First-principles data

| crystal | symmetry | system | theory | remark | WF [eV] |
|---|---|---|---|---|---|
| Ga5P2As2Sb | C2 | (100) surface, 4.5 Å film | LDA | doubtful | 4.7 |